tetragonal CsNa<sub>2</sub>PSe<sub>4</sub> (space group I-42m, tetragonal) / AK13 / theoretical energy gap: 2.88 eV
tetragonal Na<sub>2</sub>SiTe<sub>4</sub>Zn (space group I-4, tetragonal), at 2 GPa / GGA-PBEsol / theoretical energy gap: 1.11 eV
triclinic C<sub>4</sub>H<sub>8</sub>N<sub>2</sub>O<sub>2</sub>Se (space group P-1, triclinic), +0.5% (010) biaxial strain / HSE06+D3 / theoretical energy gap: 3.40 eV
trigonal S<sub>2</sub>Se<sub>6</sub>Sn<sub>3</sub>V (space group P3m1, trigonal) / PBEsol+DMFT / theoretical energy gap: 0.00 eV
Cu2MnHfS4 (space group I-42m), -1% biaxial strain in the (010) plane / HSE / theoretical energy gap: 2.71 eV
RuCo2IrRh2Al6 (space group Pmm2) / r²SCAN+rVV10 / theoretical energy gap: 0.00 eV
InAl4As4Sb (space group I-4m2), at 8 GPa / vdW-DF-cx / theoretical energy gap: 1.07 eV
orthorhombic B<sub>2</sub>Mn (space group Pmmn, orthorhombic) / rSCAN / theoretical energy gap: 0.00 eV [measured: B2Mn (P6/mmm): band gap = 0 eV (a metal, no gap)]
triclinic Ag<sub>2</sub>CdGa<sub>2</sub>S<sub>8</sub>Zn<sub>3</sub> (space group P1, triclinic), under uniaxial strain of -3% in the [010] direction / HSE / theoretical energy gap: 2.66 eV
orthorhombic GePbSi<sub>3</sub> (space group Imm2, orthorhombic) / HSE / theoretical energy gap: 0.39 eV
Cu2SiSe3 (space group Cc), +0.75% biaxial strain in the (010) plane / HSE / theoretical energy gap: 1.38 eV
rhombohedral Ca<sub>3</sub>FeRuSe<sub>8</sub> (space group R3m, rhombohedral) / HSE / theoretical energy gap: 0.00 eV
orthorhombic AlInSe<sub>3</sub> (space group Cmc2<sub>1</sub>, orthorhombic) / r²SCAN+D3(BJ) / theoretical energy gap: 1.63 eV
monoclinic BrCa<sub>4</sub>ClH<sub>6</sub> (space group C2/m, monoclinic), under uniaxial strain of -3% in the [010] direction / B3PW91 / theoretical energy gap: 3.00 eV
C20H20F6O4PS12 (space group P-1), -0.75% uniaxial strain along [010] / rVV10 / theoretical energy gap: 0.00 eV
tetragonal Np<sub>2</sub>Rh<sub>2</sub>Sn (space group P4/mbm, tetragonal) / rVV10 / theoretical energy gap: 0.00 eV
B1 NZr / LDA (VWN) / theoretical energy gap: 0.00 eV [measured: band gap = 0 eV (NaCl type, a metal, no gap)]
orthorhombic CClF<sub>3</sub> (space group Cmc2<sub>1</sub>, orthorhombic) / HSE06+D3 / theoretical energy gap: 8.69 eV
monoclinic Cu<sub>2</sub>Si<sub>2</sub>Zn (space group C2/m, monoclinic), +2% (001) biaxial strain / HSE / theoretical energy gap: 0.00 eV
tetragonal BaOSb<sub>2</sub>Sr<sub>2</sub>Zn (space group I4mm, tetragonal) / v2-sregTM / theoretical energy gap: 0.00 eV
L10 FePd, parallel spins / r²SCAN / theoretical energy gap: 0.00 eV
tetragonal CoPbSc<sub>2</sub> (space group P4/mmm, tetragonal) / PBEsol+DMFT / theoretical energy gap: 0.00 eV
rhombohedral CSi<sub>8</sub>Sn (space group R3m, rhombohedral) / HSEsol / theoretical energy gap: 0.00 eV
monoclinic BaS<sub>4</sub>SrTi (space group P2<sub>1</sub>/m, monoclinic) / PBEsol0 / theoretical energy gap: 3.85 eV